| Formula | Space group | Case | Theory | Remark | Result |
|---|---|---|---|---|---|
| indium gallium oxide (amorphous, 1 In per 2 Ga) | - | O atom (bonded to 1 In and 2 Ga; 3.11 Å from the defect) at an O vacancy (charge 0; the missing O was bonded to 1 In and 2 Ga; nearest metals In at 1.7 Å, Ga at 1.8 Å, Ga at 2.8 Å, Ga at 3.1 Å and In at 3.3 Å) | LAK on r²SCAN geometries | such values missed their lab check; a learned potential made the glass; includes a lasting rearrangement of the glass | ¹⁷O quadrupolar coupling constant C_Q 4.69 MHz |
| rhombohedral LaAlO3 | - | N_O, N↑ − N↓ equivalent to 0 μB at q = +3 and 1 μB at q = +2, higher-lying local minimum at q = +3 | HSE | a lower electronic state was found; one charge is never the lowest (negative U); one vibration describes it poorly; from an extrapolated curve; such values missed their lab check | HR factor, q = +2, starting at the q = +3 geometry 160 |
| B substituting for Ga at the 180° domain wall on (11-20) in wurtzite GaN | - | IDB in the armchair configuration, defect charge q = 0, DW area of 114 Å² per defect | r²SCAN+rVV10 | - | shortest B bond length at the most stable site at the domain wall 1.62 Å; AIM charge of B (Bader partitioning) at its optimal site at the domain wall 2.21 e; shortest bond distance around B in the more stable domain 1.66 Å; Bader atomic charge of B in the domain where it is most stable 2.19 e |
| orthorhombic Hf0.5Zr0.5O2(100) on amorphous SiO2 | - | O vacancy with added 2 F (charge +2; 0.3 Å into the orthorhombic Hf0.5Zr0.5O2 from the interface; nearest its centre are F at 1.3 Å, Hf at 1.3 Å and O at 1.7 Å) in a stack | PBEsol on HSE06 geometries | atoms' shifts narrowly missed their lab check; one small model of the interface; the alloy is an ordered stand-in; the defect has rebonded away from its first site | O 1s ΔBE due to the defect (initial state, single atom, r = 3.0 Å from the defect centre) 0.74 eV; O 1s ΔBE due to the defect (initial state, single atom, r = 3.1 Å from the defect centre) 0.65 eV; Si 2p ΔBE due to the defect (initial state, single atom, r = 3.1 Å from the defect centre) 0.45 eV; Zr 3d ΔBE due to the defect (initial state, single atom, r = 3.4 Å from the defect centre) 0.50 eV; O 1s ΔBE due to the defect (initial state, single atom, r = 3.4 Å from the defect centre) 0.65 eV; O 1s ΔBE due to the defect (initial state, single atom, r = 3.7 Å from the defect centre) 0.64 eV |
| a single Sb adatom on bare InAs(110) | - | - | r²SCAN+rVV10 | - | nearest-neighbour distance to As at the saddle point for the most facile hop 2.82 Å; height h at the TS of the most favorable hop, above the top atom of the clean surface 1.21 Å; Bader charge at the transition state of the lowest-barrier hop 0.11 e; absolute value of the Hirshfeld-projected spin moment on the adatom, easiest-hop TS 0.39 Bohr magnetons |
| monoclinic Ga2O3 | - | H_i-O_i pair, N↑ − N↓ equivalent to 1 μB at q = 0 and 0 μB at q = -1, higher-lying local minimum at q = -1 | HSE | one charge is never the lowest (negative U); the host also self-traps holes; such barriers missed their lab check, and real ones can be far lower | Eb (Marcus), hole capture, q = -1 0.04 eV |
| SiCl4/Si-terminated Mo3Si(110) with an Cl precoverage of 7.4 nm⁻² | - | simulation cell of 1.35 nm² in the surface plane | rev-vdW-DF2 | this method missed its lab check on clean surfaces | Ead (negative = bound) -0.34 eV; shift in adsorption energy vs. the clean surface (positive if weaker) 0.10 eV |
| diffusion of the interstitial C along the coincidence interface of Al3Sc(111) with Ta-terminated WC-type TaN(0001) | - | matched at 1:4 surface cells, rotated by 0°, TaN strained by -1.6% and -1.6% | GGA-PBEsol | the same calculation in r2SCAN missed its lab check; an idealized interface | defect segregation energy with respect to bulk Al3Sc (negative = bound) -0.72 eV |
| silicon (111) capped with OH, one group per top silicon atom | - | recoil ejection of Si from the surface, surface-normal outward recoil, Er = 13.62 eV, Si with 4 Si-Si bonds to the surface, 2.92 Å below the topmost atom, lateral cell 1.15 nm², 0 K, one trajectory | r²SCAN molecular dynamics | - | E_kin,⊥ of the Si atom at 52.84 fs 2.79 eV; E_kin,⊥ of the Si atom at 64.84 fs 1.91 eV; E_kin,⊥ of the Si atom at 79.84 fs 1.25 eV; E_kin,⊥ of the Si atom at 97.84 fs 0.85 eV; E_kin,⊥ of the Si atom at 120.34 fs 0.66 eV |
| indium gallium oxide (amorphous, 1 In per 1 Ga) | - | O atom (bonded to 2 In and 1 Ga; 3.79 Å from the defect) at an O vacancy with one H 2.1 Å away (charge -1; as H on metal; the missing O was bonded to 1 In and 2 Ga; the metals nearest to the vacant site are Ga at 1.4 Å, In at 1.7 Å, Ga at 2.5 Å, Ga at 3.4 Å and Ga at 3.4 Å) | LAK on r²SCAN geometries | such values missed their lab check; a learned potential made the glass; the structure isn't a minimum in HSE06; metals trap two of the electrons, and in HSE06 such forms are almost never as stable as charge +1 | ¹⁷O quadrupolar coupling constant C_Q 4.51 MHz |
| gaseous V(NCO)4⁻ | - | triplet, anion of: tetrakis(isocyanato)vanadium | ωB97M-V//ωB97X-D3(BJ) | the singlet is spin-contaminated, so the true gap is probably about twice this | E(singlet) − E(triplet) 0.52 eV |
| short-circuited Pt(111)/Hf0.5Zr0.5O2(111)/Pt(111) capacitor with the film in the ferroelectric Pca2_1 phase | - | 6 cation planes thick, ordered alloy, fcc Pt strained to fit the film, abrupt single-domain model, polarization counted from cubic fluorite, with Al in place of all the outermost cations and 1/2 O removed for each outermost cation at its top interface, polarized away from the top interface | TASK on r²SCAN+rVV10 geometries | not checked against measurements; an electrode reconstructed; an electrode reconstructed in the reference capacitor | top-contact Schottky barrier for electrons minus that of the stoichiometric contact 0.03 eV |
| an N dangling bond (backed by two Ga and one Al) near the interface of SiO2 on the polar faces of Al0.25Ga0.75N | - | 0.8 Å into the Al0.25Ga0.75N from interface 2, the N face, (000-1), of Al0.25Ga0.75N against SiO2, total charge 0, reaction: N-H + H′2 → N-H′ + HH′ | r²SCAN + transition-state theory with a kT/h prefactor | one path at one site in one model; not checked against measurements | log10 kf (kf in s⁻¹, ZPE-corrected) at 125 °C -14.7; log10 kf (kf in s⁻¹, ZPE-corrected) at 400 °C -3.2; log10(k_reverse [s⁻¹]) at 125 °C, incl. ZPE -14.7; log10(k_reverse [s⁻¹]) at 400 °C, incl. ZPE -3.2 |
| Ge(111), with one Br on each top Ge atom | - | etch step (*Ge)3GeBr + HF(g) → (*Ge)2GeBrF + *GeH (HF breaking the Ge-Ge back bond), 1.25 nm² cell | HSE06-D3(BJ)//r²SCAN+rVV10 | its k-points omit Γ, so the gap may be too wide | theoretical band gap of the thin slab before the reaction step, including surface states 1.68 eV; slab HOMO energy vs. vacuum before the reaction step -6.07 eV; slab conduction band minimum (CBM) including surface states, relative to vacuum, before reaction -4.39 eV |
| near-interface H_i at the InP(001)/pseudomorphic In0.5Ga0.5As interface | - | 7.0 Å into the InP from interface 1, bonded to 1 P at charge +1, bonded to 1 In at charge -1, Fermi level at the VBM of In0.5Ga0.5As, against H2 molecules | HSE | one site in one model; not checked against measurements | formation energy (q = 0) 1.73 eV |
| indium gallium oxide (amorphous, 2 In per 1 Ga) | - | O atom (bonded to 3 In and 1 Ga; 3.44 Å from the defect) at interstitial H (charge -1; as H on metal; nearest metals In at 2.0 Å, In at 2.0 Å, Ga at 3.0 Å, Ga at 3.2 Å and In at 3.5 Å) | LAK on r²SCAN geometries | such values missed their lab check; a learned potential made the glass; usually not the lowest form at this charge; includes a lasting rearrangement of the glass | ¹⁷O quadrupolar coupling constant C_Q -3.43 MHz |
| a-InGaZnO4 (low density, 5.53 g/cc) | - | O atom (bonded to 1 Ga and 2 Zn; 3.92 Å from the defect) at an O vacancy holding two H (charge 0; as two H on metals; the missing O was bonded to 3 In and 1 Ga; nearest metals Ga at 1.9 Å, In at 2.3 Å, In at 2.4 Å, In at 2.8 Å and Zn at 3.3 Å) | LAK on r²SCAN geometries | such values missed their lab check; a learned potential made the glass; includes a lasting rearrangement of the glass | ¹⁷O quadrupolar coupling constant C_Q 4.14 MHz |
| H interstitial in amorphous In-W-O (In:W = 5:1) | - | structure 6, 165 atoms per cell | DD-PBE0 + transition-state theory with r²SCAN prefactors | a learned potential made the glass; the activation energy is too high, to judge by measurements on In-Ga-Zn oxides | effective activation energy of defect diffusion, charge state +1, 100 to 400 °C 1.49 eV; log10 of the diffusion pre-exponential factor D0 in cm²/s, charge state +1, 100 to 400 °C 0.1 |
| HfO2(001) (monoclinic, hydroxylated, 7.6 bridging OH/nm²) | - | band of the O-H stretch of OH bonded to two Hf (one mode per cell) at the reacting site before the step O-H* + O-HfCl3* → (O)2HfCl2* + HCl (earlier: HfCl4 binds at O-H and loses Cl as HCl; one surface proton had also moved), lateral cell size 1.1 nm² | r²SCAN+rVV10 | such values missed their lab check in r2SCAN+rVV10 | harmonic vibrational frequency 3823 cm-1; anharmonicity-corrected wavenumber (Morse model) 3636 cm-1; harmonic frequency with H replaced by D 2784 cm-1 |
| pristine Ir(111) | - | ordered monolayer of the alkyne C20H38 (R-C≡CH → RCC* + ½ H2, R = octadecyl), 5.24 molecules/nm², 1 per cell | BEEF-vdW on rev-vdW-DF2 geometries | not checked against measurements | Φ_bare 5.72 eV |
| hexagonal Ti2AlN | P63/mmc, hexagonal | vacancy-mediated Os diffusion, on the Al sublattice, in a pair with one Al vacancy | PBEsol on r²SCAN geometries | not checked against measurements; activation energies built on it missed their lab check | activation energy for migration within the (001) plane 1.04 eV; E_saddle,max (solute hops) − E_min (solute–vacancy pair) 1.04 eV |
| protonolysis channel of the gas-phase AlCl3 + CH3C(O)OH reaction leading to Al(CH3C(O)O)Cl2 + HCl | - | - | transition-state theory with Eckart tunneling on r²SCAN-D4//ωB97X-D3(BJ) | the same calculation in ωB97M-V missed its lab check on rates; overstated, as the saddle lies below the reactants | log10 of the high-pressure-limit rate constant (cm³ molecule⁻¹ s⁻¹) at 100 °C -9.7; log10 of the high-pressure-limit rate constant (cm³ molecule⁻¹ s⁻¹) at 200 °C -10.4; log10 of the high-pressure-limit rate constant (cm³ molecule⁻¹ s⁻¹) at 300 °C -11.0; log10 of the high-pressure-limit rate constant (cm³ molecule⁻¹ s⁻¹) at 400 °C -11.4 |
| cubic BAs | F-43m, cubic | Fe_i, defect conc. 1E20/cm3, q = +1, 3 unpaired e⁻, excl. free-carrier scattering | PBEsol (partly with r²SCAN force constants) + T-matrix and Boltzmann transport | the same calculation in r2SCAN missed its lab check on dopants that give free carriers; leaves out scattering by the defect's spin or reorientation; rough, as its electronic state depends on the k-points; sensitive to a small gap between the defect's levels | phonon thermal conductivity at 300 K including only the defect's force-constant perturbation and not its mass 161 W/(m·K) |
| cubic GaAs | F-43m, cubic | interstitial O at the As core of the 30° Shockley partial, Burgers vector 1/6⟨112⟩, line along ⟨110⟩, glide plane (111), core structure: glide set, with its core atoms paired along the line, one defect per 16.0 Å of line | r²SCAN | - | distance between oxygen and its closest atom in the bulk, charge 0 1.75 Å; q_Löwdin(O), bulk, defect charge 0 -0.73 e; defect-induced volume change upon relaxation in the bulk, charge 0 13.2 Å3 |